Computed values

RuPdP in F-43m by SevenNet-0 (machine-learned potential) → mean atomic volume 14.8 Å^3/atom